Simulation summary

[HLE17] B4P2AsSb (P-4m2): conduction-band effective mass = 0.35 m_e
[PBEsol] Cu3NaSe2 (P-3m1): conduction-band effective mass = 0.26 m_e
[optB88-vdW] SrBa2PbTeSe3 (Pm): conduction-band effective mass = 0.31 m_e
[r²SCAN] LuFrSe2 (P6_3/mmc): conduction-band effective mass = 0.44 m_e